## ordered In0.625Al0.375Sb (space group R3m)
DFT (r2SCAN) results
energy of formation: -0.24 eV per atom

## Al2In3As2Sb3 (space group Imm2)
PET-OMAD-S+D3(BJ) (machine-learned potential) results
energy of formation: -0.06 eV per atom

## BaCrNiAs2 (space group I-4m2)
DFT-PBEsol results
energy of formation: -0.64 eV per atom

## AuV4C2S (space group P-6m2)
OFR2 results
remark: doubtful: it includes the strain energy of another functional's geometry
energy of formation: -0.67 eV per atom

## Pd2Mg5Sr (space group Immm)
r2SCAN+D3(BJ) results
energy of formation: -0.41 eV per atom

## Cs2Ga2SeTe3 (space group C2)
DFT (r2SCAN) results
energy of formation: -0.90 eV per atom

## GaRbBrCl2 (space group P1)
r2SCAN+D3(BJ)-ATM results
remark: doubtful: it includes the strain energy of another functional's geometry
energy of formation: -1.70 eV per atom

## RhCu2 (space group Immm)
MACE-MPA-0 (machine-learned potential) results
energy of formation: 0.07 eV per atom

## Cd2LaMg (space group Fm-3m)
MS-B86bl results
energy of formation: -0.38 eV per atom

## Zn3S2Se (space group P6_3mc)
PET-MAD-S 1.6 (machine-learned potential) results
energy of formation: -0.96 eV per atom

## LaZrNbO6 (space group P312)
MACE-MPA-0 (machine-learned potential) results
energy of formation: -3.29 eV per atom

## NiFe2Mn (space group I4/mmm)
DFT (r2SCAN) results
remark: doubtful: it relaxed to a cell whose proportions differ from the given one's by over 8%
energy of formation: 0.01 eV per atom

## Ca4AsS2Cl (space group I4/mmm)
DFT (r2SCAN) results
energy of formation: -2.18 eV per atom

## HgGa4As4S (space group R3m)
PET-OMAD-S (machine-learned potential) results
energy of formation: -0.31 eV per atom

## Au2Ag2Br3Cl5 (space group P1)
SevenNet-0+D3(BJ) (machine-learned potential) results
energy of formation: -0.46 eV per atom

## Sc2PAs (space group R-3m)
DFT (r2SCAN) results
energy of formation: -1.65 eV per atom

## Ta2Ir (space group I4/mcm)
MS-PBEl results
remark: doubtful: it includes the strain energy of another functional's geometry
energy of formation: -0.44 eV per atom

## Zn2Cd4STe5 (space group P3m1)
PET-OMAD-S (machine-learned potential) results
energy of formation: -0.37 eV per atom

## MgAsSe3 (space group R-3)
r2SCAN+rVV10 results
energy of formation: -0.61 eV per atom

## CuAgBa2As2 (space group P-6m2)
r2SCAN+SOC results
energy of formation: -0.91 eV per atom

## TaV5N3 (space group Cm)
DFT (r2SCAN) results
energy of formation: -1.05 eV per atom

## Y4AsP2Te (space group Cmmm)
DFT (r2SCAN) results
energy of formation: -1.81 eV per atom

## SnCdF6 (space group Fm-3m)
DFT (LDA) results
energy of formation: -2.58 eV per atom

## Sr3Se2Te (space group P-3m1)
N12 results
energy of formation: -1.74 eV per atom